{"formula": "rutile TiO2", "sg": "P42/mnm, No. 136", "case": "V_{Ti}, charge -1, spin 1/2, about C1 symmetry, nucleus: Ti with 6 O at 1.80 to 2.24 Å, 2.24 Å from the atom with the most spin", "xc": "DD-PBE0 on HSE06 geometries", "remark": "this charge is never the stable one; the state is in doubt", "isotropic hyperfine parameter a for ⁴⁷Ti [MHz]": 0.41, "anisotropic HFCC b(⁴⁷Ti) in A∥ = A_iso + 2b [MHz]": -0.46, "quadrupole coupling constant eQV_zz/h for titanium-47 [MHz]": -38.9, "spin density integrated over the atom's Voronoi cell [electrons]": 0.001}
{"formula": "4H-SiC", "sg": "P63mc", "case": "Ti on Si's site next to a vacancy of Si, 4H polytype, charge -3, spin 1/2, on the hexagonal site of Si and the quasi-cubic site of Si, about C1 symmetry, nucleus: Ti with 4 C at 1.85 to 2.19 Å, part of the defect, 4.32 Å from the atom with the most spin", "xc": "r2SCAN on HSE06 geometries", "remark": "transition-metal guests' couplings missed their lab check; in a test radical the isotropic part was over 25% off the all-electron value", "isotropic hyperfine parameter a for ⁴⁷Ti [MHz]": -0.12, "anisotropic HFCC b(⁴⁷Ti) in A∥ = A_iso + 2b [MHz]": -0.19}
{"formula": "antiferrodistortive SrTiO3", "case": "V_{Ti}-V_{O} complex, charge -1, spin 1/2, on the O site with 4 Sr and 2 Ti at a mean 2.49 Å, about C1 symmetry, nucleus: Ti with 6 O at 1.85 to 2.08 Å, 3.94 Å from the atom with the most spin", "xc": "r2SCAN on HSE06 geometries", "remark": "this charge is never the stable one; some of the distortion may be the host's own; in a test radical the isotropic part was over 25% off the all-electron value", "isotropic hyperfine parameter a for ⁴⁷Ti [MHz]": 1.45, "anisotropic HFCC b(⁴⁷Ti) in A∥ = A_iso + 2b [MHz]": -0.12}